CuAuBi2Te6 (No. 8); HSE06; average distance from Cu to its 4 nearest neighbors: 2.620 Å; average distance from Au to its 4 nearest neighbors: 2.736 Å
Cu3AgCd2Si2S4Te4 (No. 5); HSE06; average distance from Cu to its 4 nearest neighbors: 2.487 Å; average distance from Ag to its 4 nearest neighbors: 2.646 Å
Cu3AgHg2Sn2Te8 (C2); PBEsol; average distance from Cu to its 4 nearest neighbors: 2.554 Å; average distance from Ag to its 4 nearest neighbors: 2.712 Å